Simulation summary

Task: estimate the r2SCAN+D4 result for PtCr2O8 (space group C2/m).
Answer: density ρ 5.05 g/cm^3 and decomposition energy (negative if stable) 21 meV/atom

Task: estimate the r²SCAN result for BiSc15Ta16O64 (space group C2).
Answer: density ρ 7.06 g/cm^3, decomposition energy (negative if stable) 8 meV/atom and cohesive energy per atom 7.28 eV atom⁻¹